DFT results

splitting of chemisorbed CH$_{2}$C into adsorbed CHC and a hydrogen adatom on Si-terminated WSi$_{2}$(112) with the tetragonal structure
functional: rev-vdW-DF2
remark: not checked against measurements; the surface itself rearranges
reaction energy E$_{rxn}$, non-interacting separate adsorbates: -0.21 eV

reaction Al(EtCp)* → Al* + (EtCp)* on Al/Ni-terminated NiAl(110)
functional: r2SCAN+rVV10//rev-vdW-DF2
remark: this method puts whole depositions too far uphill
reaction energy E$_{rxn}$, non-interacting separate adsorbates: 1.43 eV

reaction Ni(CH3NC(CH2)NCH3)(Me-amd)* → Ni(Me-amd)* + CH3NC(CH2)NCH3* on Si-terminated NiSi2(111), Me-amd: N,N'-dimethylacetamidinate
functional: r2SCAN+rVV10//rev-vdW-DF2
remark: this method puts whole depositions too far uphill
reaction energy E$_{rxn}$, non-interacting separate adsorbates: -1.00 eV

surface step CH$_{3}$CH(CH$_{3}$)NC(CH$_{3}$)NC(CH$_{2}$)CH$_{3}$* + O* → CH$_{3}$CH(CH$_{2}$)NC(CH$_{3}$)NC(CH$_{2}$)CH$_{3}$* + OH* on the (111) face of copper
functional: RPBE//rev-vdW-DF2
remark: not checked against measurements
reaction energy E$_{rxn}$, non-interacting separate adsorbates: 0.38 eV

clean Mo(110), reaction AlEt3 → C6H14Al* + H* (by C-H scission; AlEt3 = triethylaluminium) at a full inhibitor layer of butanethiol (bound by BuSH → C4H9S* + ½ H2; 5.9 per nm²), less one molecule per cell,, supercell area of 1.54 nm²
functional: optB88-vdW//r2SCAN+rVV10
remark: not checked against measurements; the inhibitors move aside, over an unknown barrier
ΔE$_{rxn}$ (separated reactants → adsorbed products): 0.97 eV

methylated a-SiO$_{2}$ representing SiOCH, with surface densities of 2.8 nm⁻² for Si-CH$_{3}$ and 1.4 nm⁻² for OH, reaction O-H* + butanal → O-(butanal·H)*, supercell area of 1.45 nm²
functional: ωB97M-V//r2SCAN+rVV10
remark: not checked against measurements; one patch of a glass that a learned potential made; the slab may have a lower form
ΔE$_{rxn}$ (separated reactants → adsorbed products): -0.85 eV

SiO_ads → O_ads + Si_ads step on the Si-terminated TaSi$_{2}$(10$\bar{1}$2) surface
functional: r2SCAN+rVV10//rev-vdW-DF2
remark: not checked against measurements; the surface itself rearranges
reaction energy E$_{rxn}$, non-interacting separate adsorbates: -0.54 eV

the reaction AlH(CH3)2* + RuCl2(CO)3* → AlH(CH3)2Cl* + RuCl(CO)3* on Al-terminated RuAl(100)
functional: RPBE//rev-vdW-DF2
remark: this method puts whole depositions too far uphill
reaction energy E$_{rxn}$, non-interacting separate adsorbates: -0.35 eV